{"compound": "the aqueous oxidation of the Si-Si bond of Si(SiH3)2(OH)-SiH3 (a cluster model of silicon) by peracetic acid", "system": "3 further explicit waters, etchant at 1 mol/L, multistep oxidation", "method": "r2SCAN-D4/SMD//B3LYP-D4", "remark": "this method missed its lab check", "relative Gibbs energy of the pre-reactive complex (25 °C, separated reactants as zero) [kJ mol⁻¹]": 19.0, "ΔG of TS1 for Si-O bond formation at 25 °C with respect to the separate reactants [kJ mol⁻¹]": 77.8, "G_rel of the intermediate (adduct, 25 °C, separated reactants as reference) [kJ mol⁻¹]": 60.1, "free energy of the second transition state (formation of the Si-O bond with cleavage of the Si-Si and O-O bonds) with respect to the isolated reactants at 25 °C [kJ mol⁻¹]": 52.7, "G(product complex) − G(separated reactants) at 25 °C [kJ mol⁻¹]": -490.1}
{"compound": "oxidation of the Si-Si linkage in Si(OH)₃-SiH₃ (a molecular model of silicon) in aqueous media with H₂O₂ as the oxidant", "system": "3 further explicit waters, etchant at 1 mol/L, multistep oxidation", "method": "ωB97M-V/SMD//B3LYP-D4", "remark": "this method missed its lab check", "relative Gibbs energy of the pre-reactive complex (25 °C, separated reactants as zero) [kJ mol⁻¹]": 20.8, "relative Gibbs energy of intermediate 1 (adduct, 25 °C, separated reactants = 0) [kJ mol⁻¹]": 73.1, "free energy of intermediate 2 (an adduct) with respect to the isolated reactants at 25 °C [kJ mol⁻¹]": 55.9, "Gibbs energy of the third transition state relative to the separated reactants (Si-O forms, Si-Si breaks, O-O breaks and 2 H transfers, 25 °C) [kJ/mol]": 104.3, "G(product complex) − G(separated reactants) at 25 °C [kJ mol⁻¹]": -535.2}
{"compound": "the aqueous cleavage of the Si-O bond of Si(OH)3-OH by HF with acetic acid", "system": "3 further explicit waters, etchant at 1 mol/L, its parts already together, associative path", "method": "PBE0-D3(BJ)/SMD//B3LYP-D4", "remark": "this method missed its lab check", "relative Gibbs energy of the pre-reactive complex (25 °C, separated reactants as zero) [kJ mol⁻¹]": 14.6, "ΔG of TS1 for Si-F bond formation at 25 °C with respect to the separate reactants [kJ mol⁻¹]": 47.4, "relative Gibbs energy of intermediate 1 (adduct, 25 °C, separated reactants = 0) [kJ mol⁻¹]": 30.9, "free energy of intermediate 2 (an adduct) with respect to the isolated reactants at 25 °C [kJ mol⁻¹]": 17.0, "Gibbs free energy of the third intermediate (adduct) relative to the separated reactants at 25 °C [kJ mol⁻¹]": 16.7, "Gibbs energy ΔG of the Si–O bond-breaking transition state TS3 at 25 °C referenced to infinitely separated reactants [kJ mol⁻¹]": 26.8}
{"compound": "the aqueous cleavage of the Al-N bond of Al(OH)2(H2O)-NHAl(OH)2(H2O) (a cluster model of AlN) by water (helped by NH3)", "system": "3 further explicit waters, etchant at 1 mol/L, hydrolysis", "method": "LC-ωPBE-D3(BJ)/SMD//B3LYP-D4", "remark": "this method missed its lab check; includes the metal's uptake of water; the metal may hold too few waters; forms with a further bridge, which can be much lower, were left out", "relative Gibbs energy of the pre-reactive complex (25 °C, separated reactants as zero) [kJ mol⁻¹]": -23.9, "Gibbs energy of the transition state relative to the separated reactants (Al-N breaks and H transfer, 25 °C) [kJ/mol]": 32.8, "G(product complex) − G(separated reactants) at 25 °C [kJ mol⁻¹]": -60.1}
{"compound": "HO₂⁻-mediated Ge–Ge bond oxidation of the Ge model cluster Ge(GeH₃)₃–GeH₃ in water", "system": "3 further explicit waters, etchant at 1 mol/L, multistep oxidation", "method": "r2SCAN-D4/SMD//B3LYP-D4", "remark": "this method missed its lab check", "relative Gibbs energy of the pre-reactive complex (25 °C, separated reactants as zero) [kJ mol⁻¹]": 16.8, "Gibbs free energy of the intermediate (bond cleaved, nothing in its place) relative to the separated reactants at 25 °C [kJ mol⁻¹]": 67.6, "Gibbs energy of the second transition state relative to the separated reactants (Ge-O forms and O-O breaks, 25 °C) [kJ/mol]": 79.3, "G(product complex) − G(separated reactants) at 25 °C [kJ mol⁻¹]": -310.2}
{"compound": "Si-H cleavage reaction between the OH⁻ anion and SiGe in aqueous media (cluster model: SiH(GeH₃)₂-H)", "system": "3 further explicit waters, etchant at 1 mol/L, associative path", "method": "ωB97M-V/C-PCM//B3LYP-D4", "remark": "this method missed its lab check", "relative Gibbs energy of the pre-reactive complex (25 °C, separated reactants as zero) [kJ mol⁻¹]": 41.9, "ΔG of TS1 for Si-O bond formation at 25 °C with respect to the separate reactants [kJ mol⁻¹]": 44.9, "relative Gibbs energy of intermediate 1 (adduct, 25 °C, separated reactants = 0) [kJ mol⁻¹]": 13.9, "Gibbs free energy change ΔG on going from the separated reactants to the second TS (Si–H scission) at 25 °C [kJ mol⁻¹]": 69.4, "ΔG(separated reactants → Int2) at 25 °C, with the bond cleaved and a new substituent on the central atom [kJ mol⁻¹]": 60.0, "G(product complex) − G(separated reactants) at 25 °C [kJ mol⁻¹]": -62.8}
{"compound": "Al-O bond breaking by F⁻(aq) in Al₂O₃ modeled as an Al(OH)F(H₂O)-OAl(OH)₂(H₂O) cluster", "system": "3 further explicit waters, etchant at 1 mol/L, a path on which the metal first binds the new group", "method": "ωB97M-V/SMD//B3LYP-D4", "remark": "this method missed its lab check; includes the metal's uptake of water; the metal may hold too few waters; forms with a further bridge, which can be much lower, were left out", "relative Gibbs energy of the pre-reactive complex (25 °C, separated reactants as zero) [kJ mol⁻¹]": -5.1, "ΔG_TS1 referenced to the separate reactants (Al–F bond making and H transfer, T = 25 °C) [kJ mol⁻¹]": 4.1, "G_rel of the intermediate after coordination of a new non-water ligand to the metal and before bond cleavage (25 °C, reference: separated reactants) [kJ mol⁻¹]": -40.9, "Gibbs free energy change ΔG on going from the separated reactants to the second TS (Al–O scission) at 25 °C [kJ mol⁻¹]": -13.1, "G(product complex) − G(separated reactants) at 25 °C [kJ mol⁻¹]": -26.5}
{"compound": "aqueous cleavage of the Ge-O bond of Ge(GeH3)3-OH (a cluster model of germanium) by HF with H3O⁺", "system": "3 further explicit waters, etchant at 1 mol/L, its parts already together, associative path", "method": "ωB97M-V/C-PCM//B3LYP-D4", "remark": "this method missed its lab check", "relative Gibbs energy of the pre-reactive complex (25 °C, separated reactants as zero) [kJ mol⁻¹]": 20.8, "ΔG_TS1 referenced to the separate reactants (Ge–F bond making and H transfer, T = 25 °C) [kJ mol⁻¹]": 14.5, "G_rel of the intermediate (adduct, 25 °C, separated reactants as reference) [kJ mol⁻¹]": 9.3, "Gibbs free energy ΔG at 25 °C of the second transition state, in which the Ge–O bond breaks and H is transferred, referenced to infinitely separated reactants [kJ mol⁻¹]": 6.4, "G(product complex) − G(separated reactants) at 25 °C [kJ mol⁻¹]": 9.2}
{"compound": "F⁻-promoted Ge–Si bond hydrolysis of the SiGe cluster model GeH₂(SiH₃)-SiH₃ in water", "system": "3 further explicit waters, etchant at 1 mol/L, direct path with no adduct", "method": "ωB97M-V/SMD//B3LYP-D4", "remark": "this method missed its lab check", "relative Gibbs energy of the pre-reactive complex (25 °C, separated reactants as zero) [kJ mol⁻¹]": 19.8, "ΔG(INT) relative to isolated reactants (bond cleaved, new group on central atom, T = 25 °C) [kJ mol⁻¹]": 168.9, "G(product complex) − G(separated reactants) at 25 °C [kJ mol⁻¹]": 34.9}
{"compound": "aqueous cleavage of the Si-O bond of SiH2(OH)-OSiH3 (a cluster model of hydrogen silsesquioxane) by acid hydrolysis with H3O⁺", "system": "3 further explicit waters, etchant at 1 mol/L, associative path", "method": "ωB97M-V/C-PCM//B3LYP-D4", "remark": "this method missed its lab check; probably too high, as the hydronium must stay beside the bond", "relative Gibbs energy of the pre-reactive complex (25 °C, separated reactants as zero) [kJ mol⁻¹]": 37.5, "G_rel of the intermediate (adduct, 25 °C, separated reactants as reference) [kJ mol⁻¹]": 77.0, "G(product complex) − G(separated reactants) at 25 °C [kJ mol⁻¹]": 59.6}
{"compound": "Si(NHSiH₃)₂(NH₂)-NHSiH₃ + H₃O⁺ acid hydrolysis reaction in water (Si–N cleavage, silicon nitride cluster model)", "system": "3 further explicit waters, etchant at 1 mol/L, associative path", "method": "r2SCAN-D4/SMD//B3LYP-D4", "remark": "this method missed its lab check", "relative Gibbs energy of the pre-reactive complex (25 °C, separated reactants as zero) [kJ mol⁻¹]": -16.6, "relative Gibbs energy of intermediate 1 (adduct, 25 °C, separated reactants = 0) [kJ mol⁻¹]": -1.5, "free energy of intermediate 2 (an adduct) with respect to the isolated reactants at 25 °C [kJ mol⁻¹]": 6.8, "ΔG‡ for H transfer via TS3 measured from the separated reactants at 25 °C [kJ mol⁻¹]": 3.2, "Gibbs free energy of the third intermediate (adduct) relative to the separated reactants at 25 °C [kJ mol⁻¹]": -25.8, "G(TS4) − G(separated reactants) for Si-N cleavage at 25 °C [kJ mol⁻¹]": -18.4}
{"compound": "low-k OSG Si-O scission by F⁻(aq) with NH₄⁺(aq) (cluster model Si(OSiH₃)₂(CH₃)-OSiH₃)", "system": "3 further explicit waters, etchant at 1 mol/L, its parts already together, associative path", "method": "PBE0-D3(BJ)/SMD//B3LYP-D4", "remark": "this method missed its lab check", "relative Gibbs energy of the pre-reactive complex (25 °C, separated reactants as zero) [kJ mol⁻¹]": 31.9, "ΔG of TS1 for Si-F bond formation at 25 °C with respect to the separate reactants [kJ mol⁻¹]": 62.9, "G_rel of the intermediate (adduct, 25 °C, separated reactants as reference) [kJ mol⁻¹]": 55.3, "Gibbs free energy change ΔG on going from the separated reactants to the second TS (Si–O scission) at 25 °C [kJ mol⁻¹]": 79.9, "G(product complex) − G(separated reactants) at 25 °C [kJ mol⁻¹]": 56.5}
{"compound": "rupture of the Si–O bond of Si(OH)₃-OB(OH)₂ (a molecular model of borosilicate glass) by the HF₂⁻ anion in water", "system": "3 further explicit waters, etchant at 1 mol/L, associative path", "method": "LC-ωPBE-D3(BJ)/SMD//B3LYP-D4", "remark": "this method missed its lab check", "relative Gibbs energy of the pre-reactive complex (25 °C, separated reactants as zero) [kJ mol⁻¹]": 10.7, "ΔG of TS1 for Si-F bond formation at 25 °C with respect to the separate reactants [kJ mol⁻¹]": 40.0, "relative Gibbs energy of intermediate 1 (adduct, 25 °C, separated reactants = 0) [kJ mol⁻¹]": 25.9, "free energy of the hydrogen-transfer transition state TS2 with respect to the isolated reactants at 25 °C [kJ mol⁻¹]": 40.4, "free energy of intermediate 2 (an adduct) with respect to the isolated reactants at 25 °C [kJ mol⁻¹]": 32.9, "Gibbs energy ΔG of the Si–O bond-breaking transition state TS3 at 25 °C referenced to infinitely separated reactants [kJ mol⁻¹]": 44.5}
{"compound": "aqueous cleavage of the Ge-O bond of GeH(GeH3)2-OH (a cluster model of germanium) by F⁻", "system": "3 further explicit waters, etchant at 1 mol/L, associative path", "method": "ωB97M-V/C-PCM//B3LYP-D4", "remark": "this method missed its lab check", "relative Gibbs energy of the pre-reactive complex (25 °C, separated reactants as zero) [kJ mol⁻¹]": 27.9, "relative Gibbs energy of intermediate 1 (adduct, 25 °C, separated reactants = 0) [kJ mol⁻¹]": 34.6, "free energy of intermediate 2 (an adduct) with respect to the isolated reactants at 25 °C [kJ mol⁻¹]": 70.8, "G(product complex) − G(separated reactants) at 25 °C [kJ mol⁻¹]": 34.6}
{"compound": "the aqueous cleavage of the Si-O bond of Si(OH)2F-OSi(OH)3 (a cluster model of SiO2) by F⁻ with NH4⁺", "system": "3 further explicit waters, etchant at 1 mol/L, its parts already together, associative path", "method": "ωB97M-V/SMD//B3LYP-D4", "remark": "this method missed its lab check", "relative Gibbs energy of the pre-reactive complex (25 °C, separated reactants as zero) [kJ mol⁻¹]": -6.4, "ΔG of TS1 for Si-F bond formation at 25 °C with respect to the separate reactants [kJ mol⁻¹]": 15.6, "G_rel of the intermediate (adduct, 25 °C, separated reactants as reference) [kJ mol⁻¹]": -9.1, "Gibbs free energy change ΔG on going from the separated reactants to the second TS (Si–O scission) at 25 °C [kJ mol⁻¹]": 50.2, "G(product complex) − G(separated reactants) at 25 °C [kJ mol⁻¹]": 14.6}
{"compound": "the aqueous cleavage of the Ga-N bond of Ga(OH)2(H2O)-NHGa(OH)2(H2O) (a cluster model of GaN) by two HF", "system": "3 further explicit waters, etchant at 1 mol/L, its parts already together, a path on which the metal first binds the new group", "method": "ωB97M-V/C-PCM//B3LYP-D4", "remark": "this method missed its lab check; includes the metal's uptake of water; the metal may hold too few waters; forms with a further bridge, which can be much lower, were left out", "relative Gibbs energy of the pre-reactive complex (25 °C, separated reactants as zero) [kJ mol⁻¹]": -15.7, "ΔG_TS1 referenced to the separate reactants (Ga–F bond making and H transfer, T = 25 °C) [kJ mol⁻¹]": -8.0, "G(first intermediate) − G(separated reactants) at 25 °C (intermediate with the bond intact and a new non-water group on the metal) [kJ mol⁻¹]": -34.4, "ΔG of TS2 vs. separated reactants (Ga–F formation, 25 °C) [kJ mol⁻¹]": -14.4, "relative Gibbs energy ΔG of INT2 (bond uncleaved, incoming non-water group bound to the metal, 25 °C, separated reactants as zero) [kJ mol⁻¹]": -71.1, "G(product complex) − G(separated reactants) at 25 °C [kJ mol⁻¹]": -75.6}
{"compound": "aqueous cleavage of the Hf-N bond of Hf(NH2)3-NHHf(NH2)3 (a cluster model of a nitrogen-rich nitride of Hf) by H2O2 (keeping its O-O bond)", "system": "3 further explicit waters, etchant at 1 mol/L, a path on which the metal first binds the new group", "method": "LC-ωPBE-D3(BJ)/SMD//B3LYP-D4", "remark": "this method missed its lab check; includes the metal's uptake of water; the metal may hold too few waters; forms with a further bridge, which can be much lower, were left out", "relative Gibbs energy of the pre-reactive complex (25 °C, separated reactants as zero) [kJ mol⁻¹]": -351.1, "ΔG of TS1 for Hf-O bond formation at 25 °C with respect to the separate reactants [kJ mol⁻¹]": -339.5, "G(first intermediate) − G(separated reactants) at 25 °C (intermediate with the bond intact and a new non-water group on the metal) [kJ mol⁻¹]": -424.5, "ΔG of TS2 vs. separated reactants (Hf–O formation, 25 °C) [kJ mol⁻¹]": -399.7, "relative Gibbs energy ΔG of INT2 (bond uncleaved, incoming non-water group bound to the metal, 25 °C, separated reactants as zero) [kJ mol⁻¹]": -505.2, "G(product complex) − G(separated reactants) at 25 °C [kJ mol⁻¹]": -457.5}
{"compound": "attack by H₂O₂, with retention of its O–O bond, that ruptures the Y–O bond of an YF₂(H₂O)-OY(OH)₂(H₂O) cluster representing Y₂O₃ in aqueous medium", "system": "3 further explicit waters, etchant at 1 mol/L, a path on which the metal first binds the new group", "method": "LC-ωPBE-D3(BJ)/SMD//B3LYP-D4", "remark": "this method missed its lab check; includes the metal's uptake of water; the metal may hold too few waters; forms with a further bridge, which can be much lower, were left out", "relative Gibbs energy of the pre-reactive complex (25 °C, separated reactants as zero) [kJ mol⁻¹]": -50.7, "ΔG_TS1 referenced to the separate reactants (Y–O bond making and H transfer, T = 25 °C) [kJ mol⁻¹]": -40.0, "G_rel of the intermediate after coordination of a new non-water ligand to the metal and before bond cleavage (25 °C, reference: separated reactants) [kJ mol⁻¹]": -81.1, "Gibbs energy of the second transition state relative to the separated reactants (Y-O forms and Y-O breaks, 25 °C) [kJ/mol]": -44.1, "G(product complex) − G(separated reactants) at 25 °C [kJ mol⁻¹]": -43.0}
{"compound": "aqueous oxidation of the Ge-Ge bond of GeH2(GeH3)-GeH3 (a cluster model of germanium) by H2O2 with H3O⁺", "system": "3 further explicit waters, etchant at 1 mol/L, its parts already together, one-step oxidation", "method": "LC-ωPBE-D3(BJ)/SMD//B3LYP-D4", "remark": "this method missed its lab check", "relative Gibbs energy of the pre-reactive complex (25 °C, separated reactants as zero) [kJ mol⁻¹]": 14.0, "Gibbs energy of the transition state relative to the separated reactants (2 Ge-O bonds form, Ge-Ge breaks, O-O breaks and H transfer, 25 °C) [kJ/mol]": 173.7, "G(product complex) − G(separated reactants) at 25 °C [kJ mol⁻¹]": -346.1}
{"compound": "aqueous cleavage of the Ge-O bond of Ge(OH)3-OSiH3 (a cluster model of SiGe's oxide) by HF2⁻ with NH4⁺", "system": "3 further explicit waters, etchant at 1 mol/L, its parts already together, associative path", "method": "ωB97M-V/C-PCM//B3LYP-D4", "remark": "this method missed its lab check", "relative Gibbs energy of the pre-reactive complex (25 °C, separated reactants as zero) [kJ mol⁻¹]": 16.3, "ΔG of TS1 for Ge-F bond formation at 25 °C with respect to the separate reactants [kJ mol⁻¹]": 23.0, "relative Gibbs energy of intermediate 1 (adduct, 25 °C, separated reactants = 0) [kJ mol⁻¹]": 3.8, "free energy of intermediate 2 (an adduct) with respect to the isolated reactants at 25 °C [kJ mol⁻¹]": 17.0, "G(product complex) − G(separated reactants) at 25 °C [kJ mol⁻¹]": -10.2}
{"compound": "aqueous cleavage of the Al-F bond of AlF2(H2O)3-F by F⁻", "system": "3 further explicit waters, etchant at 1 mol/L, a path on which the metal first binds the new group", "method": "LC-ωPBE-D3(BJ)/SMD//B3LYP-D4", "remark": "this method missed its lab check", "relative Gibbs energy of the pre-reactive complex (25 °C, separated reactants as zero) [kJ mol⁻¹]": -0.6, "ΔG of TS1 for Al-F bond formation at 25 °C with respect to the separate reactants [kJ mol⁻¹]": 28.8, "G_rel of the intermediate after coordination of a new non-water ligand to the metal and before bond cleavage (25 °C, reference: separated reactants) [kJ mol⁻¹]": -14.1, "Gibbs free energy change ΔG on going from the separated reactants to the second TS (Al–F scission) at 25 °C [kJ mol⁻¹]": 28.3, "G(product complex) − G(separated reactants) at 25 °C [kJ mol⁻¹]": 0.3}
{"compound": "the aqueous cleavage of the Si-N bond of Si(NH2)3-NHBH2 (a cluster model of SiBN) by F⁻", "system": "3 further explicit waters, etchant at 1 mol/L, associative path", "method": "PBE0-D3(BJ)/SMD//B3LYP-D4", "remark": "this method missed its lab check", "relative Gibbs energy of the pre-reactive complex (25 °C, separated reactants as zero) [kJ mol⁻¹]": 21.0, "ΔG of TS1 for Si-F bond formation at 25 °C with respect to the separate reactants [kJ mol⁻¹]": 68.4, "G_rel of the intermediate (adduct, 25 °C, separated reactants as reference) [kJ mol⁻¹]": 39.3, "Gibbs free energy ΔG at 25 °C of the second transition state, in which the Si–N bond breaks and H is transferred, referenced to infinitely separated reactants [kJ mol⁻¹]": 109.0, "G(product complex) − G(separated reactants) at 25 °C [kJ mol⁻¹]": -9.0}
{"compound": "reaction of Si(OH)F₂-OH with the HF₂⁻ ion in water that breaks the Si-O bond", "system": "3 further explicit waters, etchant at 1 mol/L, associative path", "method": "ωB97M-V/SMD//B3LYP-D4", "remark": "this method missed its lab check", "relative Gibbs energy of the pre-reactive complex (25 °C, separated reactants as zero) [kJ mol⁻¹]": 2.3, "ΔG of TS1 for Si-F bond formation at 25 °C with respect to the separate reactants [kJ mol⁻¹]": 15.1, "relative Gibbs energy of intermediate 1 (adduct, 25 °C, separated reactants = 0) [kJ mol⁻¹]": -7.5, "G_rel of the second TS (H transfer and Si–O bond formation, 25 °C, zero at the isolated reactants) [kJ mol⁻¹]": 22.5, "free energy of intermediate 2 (an adduct) with respect to the isolated reactants at 25 °C [kJ mol⁻¹]": 13.2, "relative Gibbs energy of TS3 (Si-O scission and H transfer, 25 °C, separated reactants = 0) [kJ mol⁻¹]": 22.9}
{"compound": "HF-induced splitting of TiF₃-OTi(OH)₃ (TiO₂ model cluster) at its Ti–O bond under aqueous conditions", "system": "3 further explicit waters, etchant at 1 mol/L, a path on which the metal first binds the new group", "method": "ωB97M-V/SMD//B3LYP-D4", "remark": "this method missed its lab check; includes the metal's uptake of water; the metal may hold too few waters; forms with a further bridge, which can be much lower, were left out", "relative Gibbs energy of the pre-reactive complex (25 °C, separated reactants as zero) [kJ mol⁻¹]": -16.1, "ΔG‡(TS1) relative to separated reactants (Ti–F formation + 2 H transfers, 25 °C) [kJ mol⁻¹]": 7.4, "G_rel of the intermediate after coordination of a new non-water ligand to the metal and before bond cleavage (25 °C, reference: separated reactants) [kJ mol⁻¹]": -58.4, "G(product complex) − G(separated reactants) at 25 °C [kJ mol⁻¹]": -45.6}